First-principles data

We ran PBEsol + transition-state theory with r2SCAN vibrations on AlCu₃ in Pmmn, No. 59 (0.2 atomic percent excess aluminum, in the setting with a shorter than b) (remark: the same calculation in r2SCAN missed its lab check on diffusion in compounds; leaves out a mechanism that could be faster; a lower path may exist) and found that its Arrhenius activation energy of the a-axis net-transport diffusion coefficient (not the tracer one) of Cu at 300 °C is 1.83 eV, its log₁₀ of the a-axis Cu diffusivity for net mass transport (not the tracer diffusivity) in cm²/s at 100 °C is -26.8, its log₁₀ of the a-axis Cu diffusivity for net mass transport (not the tracer diffusivity) in cm²/s at 300 °C is -18.2 and its log₁₀ of the a-axis Cu diffusivity for net mass transport (not the tracer diffusivity) in cm²/s at 400 °C is -15.8. When Al₂Cu in I4/mcm, No. 140 (0.2 atomic percent excess copper) is calculated with r2SCAN + transition-state theory with r2SCAN vibrations (remark: this method missed its lab check on diffusion in compounds; a lower path may exist), the Arrhenius activation energy of the c-axis mass-transport diffusion coefficient of Cu (not the tracer coefficient) at 300 °C is 1.49 eV, the base-10 logarithm of the net-transport diffusion coefficient of copper along [001], as distinct from its tracer value, in cm²/s at 100 °C is -21.8, the base-10 logarithm of the net-transport diffusion coefficient of copper along [001], as distinct from its tracer value, in cm²/s at 300 °C is -14.8, the base-10 logarithm of the net-transport diffusion coefficient of copper along [001], as distinct from its tracer value, in cm²/s at 400 °C is -12.8, the pre-exponential factor of the net-transport (non-tracer) diffusion coefficient of Cu along the c axis is 0.02 cm²/s and the ΔV* for Cu diffusion ∥ c (net transport, not tracer) is 0.51 atomic volumes. When Cu in Fm3̄m, No. 225 is calculated with RPBE + transition-state theory with r2SCAN vibrations (remark: the same calculation in r2SCAN missed its lab check on diffusion in compounds, but not in pure metals), the activation energy for net-transport (not tracer) diffusion of Cu at 300 °C is 1.68 eV, the log10 D_Cu (cm²/s) at 100 °C, net transport, not tracer is -24.1, the log10 D_Cu (cm²/s) at 300 °C, net transport, not tracer is -16.1 and the log10 D_Cu (cm²/s) at 400 °C, net transport, not tracer is -13.9.